First-principles data

Li$_{3}$Cu$_{5}$O$_{4}$ [C2]
functional: r2SCAN
mean distance from the Li site to its first shell of neighbours: 1.966 Å

HfTa$_{4}$C$_{5}$ [Immm], -1% uniaxial strain parallel to [001]
functional: r2SCAN
lattice constant a: 3.189 Å
lattice constant b: 4.507 Å
lattice constant c: 15.73 Å
density: 14.14 g/cm³
mean distance to the nearest neighbour: 2.231 Å
shortest distance from C to its first shell of neighbours: 2.223 Å